With r²SCAN+U, we obtain for tavorite-type Fe(SO4)(OH) [C2/c, No. 15] (remark: has imaginary modes) a softest phonon mode frequency (negative if unstable) of -157 cm⁻¹, a frequency of the highest phonon mode of 3702 cm⁻¹ and a highest LO phonon frequency at Γ of 3702 cm⁻¹. Calculations on LaGaZrO5 [C2/c, No. 15] with r2SCAN meta-GGA (remark: has imaginary modes) yield a softest phonon mode frequency (negative if unstable) of -33 cm⁻¹ and a frequency of the highest phonon mode of 801 cm⁻¹. With r2SCAN meta-GGA, we obtain for rutile NbO2 (remark: has imaginary modes) a softest phonon mode frequency (negative if unstable) of -140 cm⁻¹. With r2SCAN meta-GGA, we obtain for K2TiF6 [Fm-3m, No. 225] (remark: has imaginary modes) a softest phonon mode frequency (negative if unstable) of -32 cm⁻¹, a frequency of the highest phonon mode of 677 cm⁻¹ and a highest LO phonon frequency at Γ of 677 cm⁻¹. With r²SCAN+rVV10, we obtain for C2H3Cl3GaN [Pnma, No. 62] (remark: has imaginary modes) a softest phonon mode frequency (negative if unstable) of -113 cm⁻¹ and a frequency of the highest phonon mode of 3116 cm⁻¹. With r²SCAN+U, we obtain for NaMoF6 [C2/m, No. 12] (remark: has imaginary modes) a softest phonon mode frequency (negative if unstable) of -19 cm⁻¹, a frequency of the highest phonon mode of 725 cm⁻¹ and a highest LO phonon frequency at Γ of 725 cm⁻¹. With r²SCAN+rVV10, we obtain for MgAl2H8 [P-3m1, No. 164] (remark: has imaginary modes) a softest phonon mode frequency (negative if unstable) of -74 cm⁻¹ and a frequency of the highest phonon mode of 2127 cm⁻¹. Calculations on Sr2Sc2O5 [P4/mmm, No. 123] with r2SCAN meta-GGA (remark: has imaginary modes) yield a softest phonon mode frequency (negative if unstable) of -125 cm⁻¹, a frequency of the highest phonon mode of 844 cm⁻¹ and a highest LO phonon frequency at Γ of 843 cm⁻¹. With r2SCAN meta-GGA, we obtain for SrZr(AsO4)2 [P-3m1] (remark: has imaginary modes) a softest phonon mode frequency (negative if unstable) of -89 cm⁻¹ and a frequency of the highest phonon mode of 1009 cm⁻¹. Calculations on Ba3IrO6 [C2/m] with r2SCAN meta-GGA (remark: has imaginary modes) yield a softest phonon mode frequency (negative if unstable) of -20 cm⁻¹ and a frequency of the highest phonon mode of 723 cm⁻¹. Calculations on Zr2S3 [C2/m, No. 12] with r2SCAN meta-GGA (remark: has imaginary modes) yield a softest phonon mode frequency (negative if unstable) of -72 cm⁻¹ and a frequency of the highest phonon mode of 380 cm⁻¹. With r2SCAN meta-GGA, we obtain for Ho5Tl3 [P63/mcm] (remark: has imaginary modes) a softest phonon mode frequency (negative if unstable) of -26 cm⁻¹ and a frequency of the highest phonon mode of 137 cm⁻¹.